Simulation summary

Task: estimate the r²SCAN result for LiCuAl2S4 in I-4.
Answer: electronic permittivity by r2SCAN 4.97

Task: estimate the r²SCAN+rVV10 result for KNa3Ba2O4 in P21/m.
Answer: formation energy -1.91 eV/atom

Q: What does r²SCAN give for AgScHfO4 in Pmc21?
A: The bulk modulus is 151 GPa.

Task: estimate the HSE result for Sr3Cd2P2Se2 in R-3m.
Answer: calculated band gap 1.89 eV

Task: estimate the HSE result for HfV10O27 in P1.
Answer: calculated band gap 2.11 eV

Q: What does r²SCAN+rVV10 give for NaBaBi(BO3)2 in P-1?
A: The density-of-states mass of the electrons is 1.34 mₑ, the density-of-states mass of the holes is 11.65 mₑ, the electrons' least distance to the next band, among the states near their edge is 0.40 eV, the electron mass in the lightest direction is 0.74 mₑ, the electron mass in the heaviest direction is 2.03 mₑ and the distance from the electrons' edge to the other spin's is 0.00 eV.

Q: What does r²SCAN+rVV10 give for SrLaInSeS3 in Pnma?
A: The volume is 24.8 Å³/atom.

Q: What does GGA-PBEsol give for La2CeYTi2O10 in Pm (remark: the magnetic order is undecided)?
A: The magnetic moment is 0.06 μB/atom.

Q: What does r²SCAN give for a neutral Ni vacancy in TaNi2Pd in P4/nmm?
A: The change of the net moment by a vacancy is 0.00 μB.

Task: estimate the HSE result for UB4O8 in C2/c (remark: the magnetic order is undecided).
Answer: largest atomic moment 1.72 μB, magnetisation 0.00 T and lead of parallel spins over the best other order -1 meV per magnetic atom

Task: estimate the r²SCAN result for the (011) face of LuHf2Pt3Sn2Bi in C2221.
Answer: surface energy 1.65 J/m2

Q: What does r²SCAN give for Ti4GeC3 in R-3m?
A: The mean surface energy of the equilibrium shape is 1.70 J/m², the flatness of the equilibrium shape is 1, the elongation of the equilibrium shape is 1.06, the sphericity of the equilibrium shape is 0.83 and the formation energy of a 5 nm particle is -0.750 eV per atom.

Task: estimate the r²SCAN result for Sc2SnS4 in P2/m.
Answer: density 3.46 g/cm³ and cohesive energy 4.96 eV/atom

Task: estimate the r²SCAN result for the (112) face of Cs2NaYBr6 in P21/c.
Answer: surface energy 0.19 J/m2

Task: estimate the the study of doping limits (r²SCAN+rVV10, against HSE06's band edges) result for ordered In0.5Ga0.5Te in P-3m1.
Answer: p-type doping limit above the valence-band top -0.66 eV and n-type doping limit below the conduction-band bottom -0.37 eV

Task: estimate the r²SCAN result for Hf2Zr3Ge5 in R-3m.
Answer: volume 20.2 Å³/atom